{"compound": "Ga3AlP4", "space_group": "P-43m", "system": "interstitial O, an ordered alloy", "method": "hybrid DFT (HSE06)", "distance from the O atom to its nearest neighbour, Al (charge -2) [Å]": 1.84}
{"compound": "cubic ordered AlSb0.125As0.875", "space_group": "F-43m", "system": "oxygen replacing antimony (O_Sb), alloy with an ordered atomic arrangement", "method": "DD-RSH-CAM", "distance from the O atom to its nearest neighbour, Al (charge +1) [Å]": 1.91, "displacement of the O atom from the lattice site (charge +1) [Å]": 0.56, "distance from the O atom to its nearest neighbour, Al (charge 0) [Å]": 1.89, "displacement of the O atom from the lattice site (charge 0) [Å]": 0.68, "distance from the O atom to its nearest neighbour, Al (charge -1) [Å]": 1.83, "displacement of the O atom from the lattice site (charge -1) [Å]": 0.85}